First-principles data

We ran PBEsol on H_{i}^{0} in AgSnSb in F-43m (24-atom simulation cell, with respect to the elemental phases) and found that its formation enthalpy is 0.96 eV.
When Se_{Ag}^{0} (site 2 of 2) in K2Ag2TiSe4 in C222 (36-atom simulation cell, with respect to the elemental phases) is calculated with r2SCAN+rVV10 (remark: doubtful: it includes the strain energy of another functional's geometry), the formation enthalpy is 1.90 eV.
We ran r2SCAN+rVV10 on V_{Ba}^{0} in Ba2CaCr2O6 in I4/mmm (44-atom simulation cell, with respect to the elemental phases) (remark: doubtful: it includes the strain energy of another functional's geometry) and found that its formation enthalpy is 5.93 eV.
We ran PBEsol on V_{O}^{0} in MgYSc2O in P4/mmm (30-atom simulation cell, with respect to the elemental phases) and found that its formation enthalpy is 6.77 eV.
We ran PBEsol on Hf_{Ti}^{0} (site 1 of 4) in HfTi4NbN6 in P3m1 (48-atom simulation cell, with respect to the elemental phases) and found that its formation enthalpy is 0.27 eV.
We ran HSE06 on Te_{i}^{0} in ordered CdSe0.8Te0.2 in I-4 (30-atom simulation cell, with respect to the elemental phases) (remark: doubtful: it includes the strain energy of another functional's geometry) and found that its formation enthalpy is 2.03 eV.
We ran r2SCAN on a neutral In-on-As antisite in zinc-blende InAs in F-43m (32-atom cell, As-rich) (remark: doubtful) and found that its formation enthalpy is 3.05 eV.
We ran optB88-vdW on V_{Y}^{0} in YAlGe in I4/mmm (30-atom simulation cell, with respect to the elemental phases) (remark: doubtful: it includes the strain energy of another functional's geometry) and found that its formation enthalpy is 2.59 eV.
We ran TM on V_{S}^{0} in Hg4S2SeTe in I-42m (32-atom simulation cell, with respect to the elemental phases) (remark: doubtful: it includes the strain energy of another functional's geometry) and found that its formation enthalpy is 0.82 eV.
We ran LDA on Mo_{W}^{0} in ordered W0.125Mo0.875 in P4/mmm (supercell size: 32 atoms, chemical potential limit: W-rich) (remark: doubtful: it includes the strain energy of another functional's geometry) and found that its formation enthalpy is 0.03 eV.
We ran PBEsol on Ni_{Pt}^{0} in PtNi3Al4 in I4/mmm (32-atom simulation cell, with respect to the elemental phases) and found that its formation enthalpy is 0.65 eV.
We ran r2SCAN on a neutral As interstitial in Al5As3Se3 in Pm (33-atom cell, from the pure elements) and found that its formation enthalpy is 2.34 eV.
When Ta_{Nb}^{0} in Ta2NbW3 in Cmmm (36-atom simulation cell, with respect to the elemental phases) is calculated with HSE06 (remark: doubtful: it includes the strain energy of another functional's geometry), the formation enthalpy is -0.11 eV.
When B_{Al}^{0} in huntite-type NdAl3B4O12 (40-atom simulation cell, with respect to the elemental phases) is calculated with HSE06 (remark: doubtful: it includes the strain energy of another functional's geometry), the formation enthalpy is 4.14 eV.
We ran PBEsol on Co_{Zn}^{0} in Mg2CoZn3 in R-3m (24-atom simulation cell, with respect to the elemental phases) (remark: doubtful) and found that its formation enthalpy is 0.45 eV.
We ran r2SCAN+rVV10 on V_{Pb}^{0} (site 1 of 2) in Pb2CdSnTe4 in R3m (32-atom simulation cell, with respect to the elemental phases) and found that its formation enthalpy is 1.58 eV.
When Ga_{Cr}^{0} in TaCrGaC in P-6m2 (32-atom simulation cell, with respect to the elemental phases) is calculated with r2SCAN, the formation enthalpy is 2.00 eV.
We ran TM on V_{Mg}^{0} (14-fold site) in Mg3AgIn in Pm-3m (30-atom simulation cell, with respect to the elemental phases) (remark: doubtful: it includes the strain energy of another functional's geometry) and found that its formation enthalpy is 0.40 eV.
When V_{S}^{0} (site 1 of 2) in Mg3S2Se in Cc (72-atom simulation cell, with respect to the elemental phases) is calculated with r2SCAN, the formation enthalpy is 4.83 eV.
When H_{i}^{0} in MgRhCu2 in P4/mmm (32-atom simulation cell, with respect to the elemental phases) is calculated with LDA (remark: doubtful: it includes the strain energy of another functional's geometry), the formation enthalpy is -0.93 eV.
When V_{Ca}^{0} in Ca2LaCu4Ga2 in C2/m (27-atom simulation cell, with respect to the elemental phases) is calculated with r2SCAN, the formation enthalpy is 2.18 eV.
When Sc_{Y}^{0} (site 1 of 3) in Y3Sc4InN8 in Cm (32-atom simulation cell, with respect to the elemental phases) is calculated with HSE06 (remark: doubtful: it includes the strain energy of another functional's geometry), the formation enthalpy is -0.48 eV.
When V_{P}^{0} (site 4 of 6) in In6AlP6Sb in R3m (42-atom simulation cell, with respect to the elemental phases) is calculated with PBEsol (remark: doubtful: it relaxed to a cell whose proportions differ from the given one's by over 8%), the formation enthalpy is 2.57 eV.
When V_{B}^{0} (next to 2 B) in W3RhB3 in Cmcm (42-atom simulation cell, with respect to the elemental phases) is calculated with PBEsol, the formation enthalpy is 1.61 eV.